Calculated properties

crystal	space group	method	result
NaTlRhMo2O3(PO4)3	Pmmn, No. 59	r2SCAN+U	magnetic moment per atom 0.0 Bohr magnetons per atom
Al3MoO6	Ia-3, No. 206	r2SCAN+U	E_f -2.9 eV/atom